Simulation summary

C$_{15}$H$_{11}$AsOS$_{2}$ (Cc, no. 9); r²SCAN+rVV10; formation energy 0.04 eV atom⁻¹
Mg4P2O (I4/mmm); r2SCAN; formation energy -1.34 eV atom⁻¹
CoInSn$_{2}$Te (P4/mmm, no. 123); r²SCAN+rVV10; formation energy -0.06 eV atom⁻¹
BaSrAuGe2Si (Fmmm); r2SCAN; formation energy -0.71 eV atom⁻¹
AgCuSe (copper silver selenide) (Cmcm, no. 63); r2SCAN; formation energy -0.11 eV atom⁻¹
Mn$_{5}$Ga$_{6}$ (C2/m, no. 12); r2SCAN; formation energy -0.18 eV atom⁻¹
LiAgAt$_{2}$ (P3m1, no. 156); r²SCAN+rVV10; formation energy -0.61 eV atom⁻¹
Y$_{2}$SiSe (R$\bar{3}$m, no. 166); r2SCAN; formation energy -1.51 eV atom⁻¹
MoRh$_{7}$ (Fm$\bar{3}$m, no. 225); r2SCAN; formation energy -0.09 eV atom⁻¹
FrMnF$_{3}$ (R$\bar{3}$m, no. 166); r²SCAN+U; formation energy -2.96 eV atom⁻¹
Hf$_{2}$FeIn (P4/mmm, no. 123); r2SCAN; formation energy -0.19 eV atom⁻¹
CdSnVF6 (P-31c); r²SCAN+U; formation energy -2.56 eV atom⁻¹
CuInAl$_{4}$S$_{8}$ (R3m, no. 160); r2SCAN; formation energy -1.06 eV atom⁻¹
Cs$_{3}$InCl$_{4}$ (Cmcm, no. 63); r²SCAN+rVV10; formation energy -2.00 eV atom⁻¹
Ni$_{5}$Ir (P4/mmm, no. 123); r2SCAN; formation energy 0.05 eV atom⁻¹
PbMgF4 (Cmc21); r2SCAN; formation energy -3.19 eV atom⁻¹